Br$_4$Cu$_2$Zn in P$\bar{4}$2m by PBEsol+D3(BJ)-ATM => K$_0$ 34 GPa
H$_2$PdRb$_2$ in I4/mmm by PET-OMat-S (machine-learned potential) => K$_0$ 14 GPa
HgRb$_2$Se$_4$Si in I$\bar{4}$2m by HISS => K$_0$ 22 GPa
Ba$_3$Se$_2$Te in P$\bar{3}$m1 by DFT (PBEsol) => K$_0$ 37 GPa
Cu$_2$Sb$_2$Th in P$\bar{3}$m1 by DFT-LDA => K$_0$ 93 GPa
P$_2$ScSi$_2$Zr in P4mm by PET-MAD-S 1.6 (machine-learned potential) => K$_0$ 106 GPa
Sn2SiGe3 in P3m1 by PET-MAD-S 1.6 (machine-learned potential) => K$_0$ 57 GPa
Cu$_2$LaNi in R$\bar{3}$m by SevenNet-0 (machine-learned potential) => K$_0$ 87 GPa
Ag$_2$MgTe$_2$ in P$\bar{3}$m1 by r2SCAN meta-GGA => K$_0$ 53 GPa
I$_6$In$_2$LaNa in R3 by DFT (PBEsol) => K$_0$ 14 GPa
PtRhSi in F-43m by HSE06 hybrid DFT => K$_0$ 238 GPa
AsIn$_3$P$_2$ in C2/m by DFT (PBEsol) => K$_0$ 56 GPa
Hf$_4$PtRh in P4/mmm by PET-MAD-S 1.6 (machine-learned potential) => K$_0$ 132 GPa
Cl$_6$HgK$_2$Pb in R3 by PET-MAD-S 1.6 (machine-learned potential) => K$_0$ 27 GPa
CuO$_3$Ta in R$\bar{3}$c by DFT (PBEsol) => K$_0$ 237 GPa
Cl$_6$RbV in F$\bar{4}$3m by DFT (PBEsol) => K$_0$ 8 GPa
TiRu2PtAl2 in Cmmm by DFT (PBEsol) => K$_0$ 223 GPa
Y₄Ag₃AuTe₂ in Imm2 by MACE-MPA-0 (machine-learned potential) => K$_0$ 61 GPa
Ba$_2$NiSi$_3$ in Pmm2 by DFT (PBEsol) => K$_0$ 63 GPa
CsH$_2$I$_4$Rb in I422 by DFT (PBEsol) => K$_0$ 9 GPa
Al$_3$Ba$_2$Ge in P$\bar{6}$m2 by SevenNet-0 (machine-learned potential) => K$_0$ 32 GPa
CaLaS$_2$ in R$\bar{3}$m by PET-OMat-S (machine-learned potential) => K$_0$ 66 GPa
W2NiB2 in Immm by PET-OMAD-S (machine-learned potential) => K$_0$ 315 GPa
Bi$_2$Ga$_3$P in P3m1 by PET-OMAD-S (machine-learned potential) => K$_0$ 47 GPa
Cd$_2$Zn in Fm$\bar{3}$m by HSE06 hybrid DFT => K$_0$ 47 GPa
LaCo2Al in R-3m by HSE06 hybrid DFT => K$_0$ 67 GPa
La$_3$Sb$_4$Sc$_4$Y in I4mm by DFT (PBEsol) => K$_0$ 69 GPa
B$_3$InP$_3$Sb in P3m1 by SevenNet-0 (machine-learned potential) => K$_0$ 84 GPa
Mo$_2$NiRu in Pmm2 by DFT (PBEsol) => K$_0$ 282 GPa
AlAsGa$_2$SSe$_2$ in Cm by PET-OMAD-S (machine-learned potential) => K$_0$ 36 GPa
AlGa$_4$InN$_6$ in P3m1 by PET-OMAD-S (machine-learned potential) => K$_0$ 170 GPa
Al$_2$CuPd in P4/mmm by HSE06 hybrid DFT => K$_0$ 146 GPa